DFT results

The vacancy–Zr complex (V$_{O}$–Zr$_{La}$) in hexagonal lanthanum(III) oxide (charge 0, spin 1/2, on the O site with 4 La at a mean 2.39 Å, about Cs symmetry, nucleus: La with 7 O at 2.36 to 2.69 Å, 5.85 Å from the atom with the most spin) was studied in PBEsol on HSE06 geometries (remark: hardly checked against measurements for such a metal; this charge is never the stable one; the orbital term is left out, and may be large; the isotropic part lacks core polarization), where its isotropic ¹³⁹La hyperfine coupling a equals 7.36 MHz and its axial ¹³⁹La hyperfine coupling b (A∥ = a + 2b) equals 1.12 MHz.

The Ti–La complex (Ti$_{Hf}$–La$_{Zr}$) in ordered Hf$_{0.5}$Zr$_{0.5}$O$_{2}$ (space group Pc, #7) (polar orthorhombic phase, Hf and Zr in alternate (001) planes, charge 0, spin 1/2, about C1 symmetry, nucleus: La with 8 O at 2.31 to 2.82 Å, part of the defect, 4.44 Å from the atom with the most spin) was studied in r2SCAN on HSE06 geometries (remark: a lower, rearranged state exists; the isotropic part lacks core polarization), where its isotropic ¹³⁹La hyperfine coupling a equals 72.5 MHz and its axial ¹³⁹La hyperfine coupling b (A∥ = a + 2b) equals 28.7 MHz.

Ge on Al's site next to La on Al's site in α-Al2O3 (space group R-3c) (charge 0, spin 1/2, about C1 symmetry, nucleus: La with 9 O at 2.14 to 2.88 Å, part of the defect, 3.31 Å from the atom with the most spin) was studied in r2SCAN on HSE06 geometries (remark: this charge is never the stable one; the isotropic part lacks core polarization), where its isotropic ¹³⁹La hyperfine coupling a equals -2.00 MHz and its axial ¹³⁹La hyperfine coupling b (A∥ = a + 2b) equals 0.45 MHz.

A La-on-Hf substitution (La$_{Hf}$) in ferroelectric orthorhombic hafnium dioxide (charge +1, spin 1, about C1 symmetry, nucleus: La with 8 O at 2.28 to 3.03 Å, part of the defect, 4.7 Å from the atom with the most spin) was studied in DFT-HSE06 (remark: a lower, rearranged state exists; the defect's images may have set the spin's place; the electron may be partly the host's own; the isotropic part lacks core polarization), where its isotropic ¹³⁹La hyperfine coupling a equals 70.3 MHz and its axial ¹³⁹La hyperfine coupling b (A∥ = a + 2b) equals 22.3 MHz.